Calculated properties

Within DFT (r2SCAN), La4FeRuRh2Ge8 (#8) is found to have a mean distance from Fe to its 4 nearest neighbours of 2.373 Å and a mean distance from Ru to its 4 nearest neighbours of 2.472 Å.